According to r2SCAN, Sn3Si3N8 (R3) (remark: doubtful) has a hole mass (harmonic mean over directions) of 1.746 m_e.